Calculated properties

Within ωB97M-V/SMD//B3LYP-D4, the transition state of neutral hydrolysis of the Sc-O bond in ScCl2(H2O)-OSc(OH)2(H2O) (Sc2O3 cluster) in aqueous solution (3 further explicit waters, in pure water, hydrolysis; at this point: Sc-O breaks) is found to have a Wiberg bond order between the central Sc and the leaving O of 0.06, an intrinsic atomic orbital (IAO) charge on the Sc center of 1.19 e and an IAO charge q(O) of the leaving atom of -0.84 e.